{"compound": "CsCl-type VRu", "system": "substitutional manganese impurity at the vanadium site, Mn doping level: 12.5%", "method": "r²SCAN", "remark": "doubtful: the cells may be in different spin or electronic states, so their differences needn't come from the stated change", "density of states within about 0.4 eV of the Fermi level [states/eV per atom]": 0.917}
{"compound": "monoclinic Ge₂SSe", "space_group": "No. 14", "system": "sheet, thickness 1 layer", "method": "LDA", "remark": "doubtful: it includes the strain energy of another functional's geometry", "energy of formation [eV/atom]": -0.17}
{"compound": "tetragonal HfAlC₂ (hafnium aluminum carbide)", "space_group": "No. 123", "method": "r²SCAN", "density of states within about 0.4 eV of the Fermi level [states/eV per atom]": 0.515}
{"compound": "Hf2Pt", "space_group": "Fd-3m", "system": "Sc substituting for Hf (14-fold site), 1 in 16", "method": "HSE06", "theoretical widest gap near the Fermi level [eV]": 0.232, "theoretical gap between filled and empty levels [eV]": 0.000}
{"compound": "rhombohedral ScZrN₂ (scandium zirconium nitride)", "space_group": "No. 166", "system": "(11-20) surface, 9.6 Å slab", "method": "HSE12s", "remark": "doubtful: it includes the strain energy of another functional's geometry", "surface energy [J/m2]": 3.14}
{"compound": "triclinic TeI₄", "space_group": "No. 2", "system": "substitutional chlorine impurity at the iodine site (1-fold site), 1 of 24 replaced", "method": "rVV10", "substitution energy [eV]": -0.24}
{"compound": "Zr3Ti3Au2", "space_group": "Pmm2", "system": "neutral Au vacancy (site 2 of 2), 32-atom cell", "method": "r²SCAN", "density of states within about 0.4 eV of the Fermi level [states/eV per atom]": 1.060}
{"compound": "monoclinic Bi₂Te₂Se(010) surface", "space_group": "No. 11", "system": "8.7 Å slab", "method": "TM", "remark": "doubtful: the cells may differ in a second way, such as a distortion that only some of them made, so their differences needn't come from the stated change", "electron affinity [eV]": 4.56}
{"compound": "chalcopyrite ZnSiN₂", "system": "substitutional copper impurity at the zinc site, 1 of 10 replaced", "method": "DD-r²SCANH", "theoretical gap between filled and empty levels [eV]": 3.203, "net spin moment of the cell [μB]": 1, "largest spin moment on one atom [μB]": 0.683}
{"compound": "monoclinic ScHfTe₄ (scandium hafnium telluride)", "space_group": "No. 10", "system": "sheet, thickness 1 layer", "method": "r²SCAN+D3(BJ)", "energy of formation [eV/atom]": -0.95}
{"compound": "cubic Zr₄N (zirconium nitride)", "space_group": "No. 221", "system": "substitutional carbon impurity at the nitrogen site, 1 of 8 replaced", "method": "r²SCAN+rVV10", "substitution energy [eV]": 2.43}
{"compound": "tetragonal V-Fe-Pt compound VFe₄Pt₅", "space_group": "No. 123", "method": "PBEsol", "lowest optical phonon at the zone centre (negative if imaginary) [cm⁻¹]": 47.21}
{"compound": "monoclinic In₂Ga₄As₅Sb", "space_group": "No. 6", "system": "substitutional iron impurity at the gallium site (site 1 of 4), 1 of 8 replaced", "method": "PBEsol", "substitution energy [eV]": 1.71}
{"compound": "monoclinic Ba₂ThCu₂Se₅ (barium thorium copper selenide)", "space_group": "No. 12", "system": "(010) surface, 6.3 Å slab", "method": "HSEsol", "ionization energy [eV]": 4.37}
{"compound": "trigonal Ir-In compound Ir₂In₃(0001) surface", "space_group": "No. 164", "system": "11.0 Å slab", "method": "HISS", "theoretical band gap [eV]": 0.00}
{"compound": "hexagonal Sc-Pd-Ga compound ScPd₂Ga", "space_group": "No. 194", "method": "HSE12s", "theoretical band gap [eV]": 0.00}